Computed values

Crystal; Space group; Case; Functional; Remark; Result; measured
ScCrO3; Pnma; neutral O vacancy (site 2 of 2), 40-atom cell; HSE06; not the ground state; "calculated widest gap near the Fermi level 1.384 eV; calculated gap between filled and empty levels 1.384 eV; net spin moment of the cell 24 μB; largest spin moment on one atom 2.637 μB"; -
hafnium trisulphide; P2₁/m, monoclinic; -; r²SCAN+D3(BJ); -; "calculated widest gap near the Fermi level 1.443 eV; calculated gap between filled and empty levels 1.443 eV"; optical gap = 2.8 eV (ZrSe3 type, optical absorption)
ordered In₀.₂₅Ga₀.₇₅As; Pm, monoclinic; mercury substitutional on gallium (Hg_Ga) (site 1 of 3), sublattice concentration 1/12; r²SCAN+D3(BJ); -; "calculated widest gap near the Fermi level 0.433 eV; calculated gap between filled and empty levels 0.000 eV"; In0.25Ga0.75As (alloy, F-43m): band gap = 1.18 eV (film, strained on GaAs, optical measurement)
Al₂AsBP₂; P3m1, trigonal; lead substitutional on aluminum (Pb_Al) (site 4 of 4), sublattice concentration 1/16; HSE06; -; "calculated widest gap near the Fermi level 0.704 eV; calculated gap between filled and empty levels 0.000 eV"; -
BaO₆Sr₅; C2/m, monoclinic; sulfur substitutional on oxygen (S_O) (site 1 of 2), sublattice concentration 1/18; DSH; -; "calculated widest gap near the Fermi level 5.328 eV; calculated gap between filled and empty levels 5.328 eV"; -
S₆TeZn₇; R3m, rhombohedral; -; r²SCAN0; -; "calculated widest gap near the Fermi level 2.054 eV; calculated gap between filled and empty levels 2.054 eV"; -
trigonal potassium hexahydridosilicate; -; -; HSEsol; -; "calculated widest gap near the Fermi level 2.564 eV; calculated gap between filled and empty levels 2.564 eV"; -
AlAsIn₇P₇; Pm, monoclinic; neutral phosphorus vacancy (V_P) (site 2 of 7), 32-atom supercell; MVS; -; "calculated widest gap near the Fermi level 0.232 eV; calculated gap between filled and empty levels 0.000 eV"; -
Cd₅Se₃Te₄Zn₂; P1, triclinic; neutral tellurium vacancy (V_Te) (site 1 of 4), 28-atom supercell; evGW@r²SCAN; -; "calculated widest gap near the Fermi level 2.010 eV; calculated gap between filled and empty levels 2.010 eV"; -
Mg3CdSe4; P-43m; -; PBEsol; -; "calculated widest gap near the Fermi level 1.931 eV; calculated gap between filled and empty levels 1.931 eV"; -
BaCsH₆Ir; F4̄3m, cubic; neutral cesium vacancy (V_Cs), 72-atom supercell; PBEsol; -; "calculated widest gap near the Fermi level 2.870 eV; calculated gap between filled and empty levels 0.000 eV"; -
Cd4SSe3; Pmm2; Cl substituting for S, 1 in 4; r2SCAN; -; "calculated widest gap near the Fermi level 1.040 eV; calculated gap between filled and empty levels 0.000 eV"; -
AsLa₃Mg₆P₈Zn₃; P321, trigonal; far configuration; DSH+SOC; -; "calculated widest gap near the Fermi level 1.090 eV; calculated gap between filled and empty levels 1.090 eV"; -
scheelite-type zirconium(IV) silicate; -; selenium substitutional on silicon (Se_Si), sublattice concentration 1/4; LDA; -; "calculated widest gap near the Fermi level 2.960 eV; calculated gap between filled and empty levels 2.960 eV"; undoped ZrSiO4 (body-centred tetragonal, I41/amd): band gap = 6.5 eV (approximate)
AgFeO₈S₂; C2/m, monoclinic; titanium substitutional on iron (Ti_Fe), sublattice concentration 1/4; PBEsol; not the ground state; "calculated widest gap near the Fermi level 0.483 eV; calculated gap between filled and empty levels 0.000 eV"; -
ordered Cd₀.₄Hg₀.₆Te; Cm, monoclinic; -; HSE06; -; "calculated widest gap near the Fermi level 0.517 eV; calculated gap between filled and empty levels 0.517 eV"; -